First-principles data

Compound	Functional	Remark	Result
Ir substituting for one Ta atom in the first layer of the Ta(110) surface	rev-vdW-DF2	-	Ir z-coordinate relative to the top atoms of the clean slab (positive towards vacuum) -0.20 Å; off-site relaxation distance of iridium 0.20 Å; shortest d(Ir–Ta) 2.62 Å; Ir Bader charge -1.53 e; maximum host-atom displacement 0.05 Å
reaction CHCHCCH* + O* → CHCCHC* + OH* on the Ir(100) surface	harmonic transition-state theory on r2SCAN+rVV10//rev-vdW-DF2	the same calculation in rev-vdW-DF2 missed its lab check on barriers	log10(kf/s⁻¹) at 200 °C, per site at unit coverages 3.2; log10(kf/s⁻¹) at 300 °C, per site at unit coverages 4.8; log10(kf/s⁻¹) at 400 °C, per site at unit coverages 6.0; log10 of the reverse rate constant in s⁻¹ at 300 °C, per site at unit coverages 5.4